Pt3NiGe2Si2 (space group Pm, monoclinic) / SevenNet-0 (machine-learned potential) / shear modulus (Hill average): 25.41 GPa / Young's modulus (Hill average): 72.12 GPa
Al (space group Fm-3m) / EAM (force field) / shear modulus (Hill average): 29.43 GPa / Young's modulus (Hill average): 78.43 GPa / energy relative to the P63/mmc structure: -16.14 meV/atom / Poisson's ratio (Hill average): 0.333 / longitudinal speed of sound in a polycrystal: 6.593 km/s / transverse speed of sound in a polycrystal: 3.303 km/s; vs expt.: shear modulus = 25 GPa, Young's modulus = 70 GPa (fcc), Poisson's ratio = 0.34 (face-centered cubic), longitudinal speed of sound = 6.42 km/s (298 K), transverse speed of sound = 3.13 km/s (polycrystal, commercial purity foil, ultrasonic velocity)
W3Ag (space group P2/m) / PET-OMat-S (machine-learned potential) / shear modulus (Hill average): 67.13 GPa / Young's modulus (Hill average): 183.4 GPa / Poisson's ratio (Hill average): 0.366 / longitudinal speed of sound in a polycrystal: 4.367 km/s / transverse speed of sound in a polycrystal: 2.007 km/s / elastic Debye temperature: 264.9 K
In6P3As2Sb (space group P-4m2, tetragonal) / DFT (PBEsol) (remark: doubtful) / shear modulus (Hill average): 24.97 GPa / Young's modulus (Hill average): 65.51 GPa / elastic constant C11: 91.18 GPa / elastic constant C12: 37.42 GPa / elastic constant C13: 45.60 GPa / elastic constant C33: 81.82 GPa
HgB2TiO6 (space group R-3, rhombohedral) / MACE-MPA-0 (machine-learned potential) / shear modulus (Hill average): 29.31 GPa / Young's modulus (Hill average): 80.87 GPa / elastic constant C11: 242.1 GPa / elastic constant C12: 102.3 GPa / elastic constant C13: 66.58 GPa / elastic constant C33: 124.3 GPa
Cd3Be3S5Te (space group P3m1) / PET-OMat-S (machine-learned potential) / shear modulus (Hill average): 17.87 GPa / Young's modulus (Hill average): 48.56 GPa / elastic constant C11: 71.31 GPa / elastic constant C12: 40.77 GPa / elastic constant C13: 43.40 GPa / elastic constant C33: 140.7 GPa
K3Cl2Br (space group I4/mmm, tetragonal) / DFT (PBE) / shear modulus (Hill average): 8.64 GPa / Young's modulus (Hill average): 22.01 GPa / elastic constant C11: 27.00 GPa / elastic constant C12: 15.47 GPa / elastic constant C13: 5.79 GPa
WIrO4 (space group Cmmm, orthorhombic) / PET-OMat-S (machine-learned potential) (remark: doubtful: it relaxed to a cell whose proportions differ from the given one's by over 8%) / shear modulus (Hill average): 90.02 GPa / Young's modulus (Hill average): 240.5 GPa / Poisson's ratio (Hill average): 0.336 / longitudinal speed of sound in a polycrystal: 5.873 km/s / transverse speed of sound in a polycrystal: 2.920 km/s / elastic Debye temperature: 431.8 K
magnesium germanium nitride (space group R3m, rhombohedral) / r2SCAN meta-GGA / shear modulus (Hill average): 73.33 GPa / Young's modulus (Hill average): 188.7 GPa / elastic constant C11: 284.9 GPa / elastic constant C12: 94.15 GPa / elastic constant C13: 60.52 GPa
Cs2NaGaCl6 (space group P4/mmm, tetragonal) / PET-OMat-S (machine-learned potential) / shear modulus (Hill average): 9.83 GPa / Young's modulus (Hill average): 24.58 GPa / elastic constant C11: 40.63 GPa / elastic constant C12: 10.89 GPa / elastic constant C13: 7.32 GPa / elastic constant C33: 22.46 GPa
Li2PBiO6 (space group R3, rhombohedral) / PET-OMAD-S+D3(BJ) (machine-learned potential) / shear modulus (Hill average): 43.96 GPa / Young's modulus (Hill average): 112.3 GPa / elastic constant C11: 256.1 GPa / elastic constant C12: 103.3 GPa / elastic constant C13: 11.69 GPa / elastic constant C33: 105.1 GPa
C4Si (space group R-3m, rhombohedral) / GFN1-xTB (tight binding) / shear modulus (Hill average): 243.8 GPa / Young's modulus (Hill average): 588.7 GPa / elastic constant C11: 649.5 GPa / elastic constant C12: 125.3 GPa / elastic constant C13: 166.2 GPa / elastic constant C33: 830.7 GPa
ordered Ga0.2Sc0.8N (space group I4/m, tetragonal) / PET-OMat-S (machine-learned potential) / shear modulus (Hill average): 126.5 GPa / Young's modulus (Hill average): 311.0 GPa / elastic constant C11: 342.3 GPa / elastic constant C12: 123.0 GPa / elastic constant C13: 112.5 GPa / elastic constant C33: 341.4 GPa
cubic STO (space group Pm-3m, cubic) / DFT (PBEsol) / shear modulus (Hill average): 117.5 GPa / Young's modulus (Hill average): 290.9 GPa / elastic constant C11: 348.9 GPa / elastic constant C12: 103.2 GPa / elastic constant C44: 114.0 GPa / Poisson's ratio (Hill average): 0.238; vs expt.: shear modulus = 116.8 GPa, Young's modulus = 267 GPa, C11 = 318.1 GPa (cubic, single crystal), C12 = 102 GPa (single crystal), C44 = 127 GPa (cubic), Poisson's ratio = 0.23
Cu2NF (space group P-4m2, tetragonal) / PET-MAD-S 1.6 (machine-learned potential) / shear modulus (Hill average): 10.88 GPa / Young's modulus (Hill average): 31.64 GPa / elastic constant C11: 129.4 GPa / elastic constant C12: 88.99 GPa / elastic constant C13: 95.28 GPa / elastic constant C33: 256.0 GPa
YGa3 (space group Pm-3m) / PET-OMat-S (machine-learned potential) / shear modulus (Hill average): 32.18 GPa / Young's modulus (Hill average): 81.99 GPa / elastic constant C11: 105.5 GPa / elastic constant C12: 37.94 GPa / elastic constant C44: 31.15 GPa / Poisson's ratio (Hill average): 0.274